Compound; Space group; Theory; Interband ε2 (3 eV); Interband ε2 (5 eV)
hexagonal Th7Co3; P63mc; r²SCAN; 17; 7.1
cubic Rb2NaZnF6; Fm-3m; r²SCAN; 0.73; 0.00
tetragonal BaScIn2; P4/mmm; r²SCAN; 11; 6.5
CaScPt2Ga2; P-3m1; r²SCAN; 14; 7.4